Calculated properties

| compound | case | theory | remark | result |
|---|---|---|---|---|
| alpha-quartz silicon dioxide | nearest-neighbor B_Si–F_i pair, charge -1, C1 symmetry, local vibrational mode: the 4th highest of 4, in a phonon gap | r2SCAN | may lie within the host's longitudinal optical band | fraction of the mode's kinetic energy on a nearby Si atom (larger contribution of 2 such atoms) 0.26; modal KE fraction (O neighbour, 1.37 Å from defect B) 0.20; fractional contribution of the defect's boron atom to the kinetic energy of the mode 0.18; fraction of the mode's kinetic energy on a nearby Si atom (smaller contribution of 2 such atoms) 0.15; modal KE fraction (O neighbour, 1.36 Å from defect B) 0.12 |
| c-silicon | nearest-neighbor N_Si–Te_Si pair, charge +1, C3v symmetry, local vibrational mode: the only one, 2-fold degenerate | r2SCAN | - | fractional contribution of the defect's nitrogen atom to the kinetic energy of the mode 0.79; fraction of the mode's kinetic energy on a Si atom 1.83 Å from the defect's N atom (larger fraction of 2 such atoms) 0.07; kinetic energy fraction of the mode localized on the smaller contributor of the 2 Si neighbors at 1.83 Å from the defect N 0.07; fractional contribution to the mode kinetic energy from a Si neighbour 1.84 Å away from the N of the defect 0.07 |
| β-silicon nitride | nearest-neighbor C_N–O_i pair, charge +2, C1 symmetry, local vibrational mode: the 2nd highest of 2, in a phonon gap | r2SCAN | may lie within the host's longitudinal optical band | modal KE fraction (N neighbour, 1.47 Å from defect C) 0.51; fractional contribution of the defect's oxygen atom to the kinetic energy of the mode 0.16; fractional contribution of the defect's carbon atom to the kinetic energy of the mode 0.03; fractional contribution to the mode kinetic energy from a Si neighbour 1.79 Å away from the O of the defect 0.03 |
| 4H-silicon carbide | nearest-neighbor C_Si–C_Si pair, 4H polytype, charge +2, C1 symmetry, local vibrational mode: the 2nd highest of 4 found about its light atoms | r2SCAN | the structure may be metastable in r2SCAN; the structure changed as it relaxed; further local modes may be missing; may lie within the host's longitudinal optical band | share of the mode's kinetic energy (on the defect's C with the longer distance to its nearest C) 0.54; highest proportion of the mode's vibrational kinetic energy localised on any one of the 3 C neighbours 1.53 Å from the C of the defect 0.14; proportion of the mode's vibrational kinetic energy localised on one C neighbour 1.53 Å from the C of the defect (2nd highest of 3 such neighbours) 0.13; fraction of the mode's kinetic energy on one C atom 1.53 Å from the defect C (3rd largest among 3 such atoms) 0.06; angle of the motion from the c axis (for the defect's C with the longer distance to its nearest C) 87 degrees |